compound & system & functional & remark & atoms-in-molecules (AIM) charge on Zn in the ground state [e] & Bader charge on core-ionised Zn, counting the hole's positive charge [e] \\
\hline
wurtzite (B4) ZnO with a bare (101̄0) surface & surface Zn atom (bonded to 3 O, and to 2 O of the adsorbate; level with the adsorbate-free surface's top heavy atom) beside reacted acetylacetone (enol) (split into C5H7O2 (on Zn) and H (on O)), surface concentration Γ = 0.75 nm⁻² & r²SCAN on r²SCAN+rVV10 geometries & other products may be lower & 1.35 & 1.95 \\